{"compound": "CuHg₂AlSe₄", "space_group": "I-42m, No. 121", "method": "N12", "softest optical mode frequency at q = 0 (negative if unstable) [cm^-1]": 34.86}
{"compound": "stannite Cu₂ZnSiTe₄", "method": "HSE", "computed minimum vertical band gap [eV]": 1.165, "expt.": "band gap = 1.47 eV (stannite, 300 K, direct)"}
{"compound": "NbNi₂Al₃", "space_group": "P4/mmm, No. 123", "method": "r²SCAN", "ΔHf [eV atom⁻¹]": -0.59}
{"compound": "H₄PbNCl₃", "space_group": "R3, No. 146", "method": "mBJ", "hole effective mass (harmonic mean over directions) [m0]": 0.502}
{"compound": "TiPtNiZn", "space_group": "I-4m2, No. 119", "system": "-2.25% axial strain along [100] at fixed cross-section", "method": "GGA-PBEsol", "mean magnitude of the group velocity on the Fermi surface [10⁵ m/s]": 1.531, "strain energy [meV/atom]": 4.934, "axial stress under uniaxial loading (tensile positive) [GPa]": -5.479}
{"compound": "AgBS₂", "space_group": "C2/m, No. 12", "system": "lattice parameters set to AgBSe₂ values", "method": "LDA", "computed energy band gap [eV]": 0.00}
{"compound": "Ag₂Cu₃In", "space_group": "P-62m, No. 189", "method": "AM05", "density of electronic states g(E) within roughly 0.2 eV on either side of the Fermi level [states/eV per atom]": 0.297}
{"compound": "SrCa₃SiGeO₈", "space_group": "C2, No. 5", "method": "HSE", "V/N [A^3/atom]": 14.1}